Calculations on hexagonal InScO<sub>3</sub> [P6<sub>3</sub>/mmc, #194] with r2SCAN yield a lowest optical phonon at the zone centre (negative if imaginary) of -121.2 cm⁻¹.